## CdZnS2 in F-43m, neutral S vacancy (next to 4 Cd), 32-atom cell, from the pure elements
HSE06 hybrid DFT results
E_form: 2.2 eV

## ordered Hf1.5Zr0.5N in C2/m, No. 12, neutral Zr vacancy defect (VZr), 36-atom cell, from the pure elements
r2SCAN+rVV10 results
remark: doubtful: it includes the strain energy of another functional's geometry
E_form: 4.2 eV

## InGa2As3 in P-4m2, neutral Ga interstitial, 24-atom cell, from the pure elements
PET-OMat-S (machine-learned potential) results
E_form: 1.8 eV

## TaMo7 in P4/mmm, No. 123, neutral Mo vacancy defect (VMo) (site 4 of 4), 32-atom cell, Ta-rich
HSE06 hybrid DFT results
remark: doubtful: it includes the strain energy of another functional's geometry
E_form: 3.8 eV

## gallium monophosphide (GaP) in R-3m, No. 166, neutral Ga vacancy defect (VGa), 28-atom cell, P-rich
r2SCAN meta-GGA results
E_form: 2.5 eV

## HgC4N2H4Br2 in C2/m, neutral N vacancy, 26-atom cell, from the pure elements
SevenNet-l3i5+D3(BJ) (machine-learned potential) results
E_form: 1.0 eV

## Sc8Bi3AsTe4 in R-3m, No. 166, neutral Bi vacancy defect (VBi), 32-atom cell, from the pure elements
MACE-MPA-0 (machine-learned potential) results
E_form: 2.5 eV

## ordered Sn0.4375Ge0.125Si0.4375 in P2, No. 3, neutral Sn vacancy defect (VSn) (site 1 of 5), 32-atom cell, from the pure elements
OFR2 results
remark: doubtful: it includes the strain energy of another functional's geometry
E_form: 2.1 eV

## Ca2Mn2O2SSe in P1, neutral O vacancy (site 2 of 2), 32-atom cell, from the pure elements
r2SCAN+rVV10 results
remark: doubtful: it includes the strain energy of another functional's geometry
E_form: 5.5 eV

## Mn7CdO12 in Im-3, No. 204, neutral Mn vacancy defect (VMn) (6-fold site), 40-atom cell, from the pure elements
r2SCAN meta-GGA results
remark: doubtful
E_form: 4.4 eV

## Pt4Cu3 in R3, No. 146, neutral Pt vacancy defect (VPt) (site 2 of 2), 28-atom cell, Cu-rich
r2SCAN meta-GGA results
E_form: 1.1 eV

## HfZrGe2 in R-3m, neutral Hf vacancy, 52-atom cell, from the pure elements
PET-MAD-S 1.6 (machine-learned potential) results
E_form: 3.2 eV

## MgZn6Ga2 in Immm, No. 71, neutral interstitial Mg (Mg_{i}), 27-atom cell, from the pure elements
HSE06 hybrid DFT results
remark: doubtful: it includes the strain energy of another functional's geometry
E_form: 0.4 eV

## TaReSi in P31m, neutral Re-on-Si antisite (6-fold site), 27-atom cell, from the pure elements
rev-vdW-DF2 results
remark: doubtful: it includes the strain energy of another functional's geometry
E_form: 2.6 eV

## ordered Mg0.2Hg0.8Se0.2Te0.8 in Imm2, No. 44, neutral Hg vacancy defect (VHg) (site 4 of 4), 30-atom cell, from the pure elements
DFT-LDA results
remark: doubtful: it includes the strain energy of another functional's geometry
E_form: 2.6 eV

## MgRuNiGa in F-43m, No. 216, neutral Mg-on-Ga antisite defect (MgGa), 32-atom cell, from the pure elements
OFR2 results
remark: doubtful: it includes the strain energy of another functional's geometry
E_form: 1.1 eV